Calculated properties

SnCdZn2O4 (Pm) by MACE-MPA-0 (machine-learned potential) => ΔE_f -1.30 eV atom⁻¹
CdHfO3 (R3c) by DFT-r2SCAN => ΔE_f -2.76 eV atom⁻¹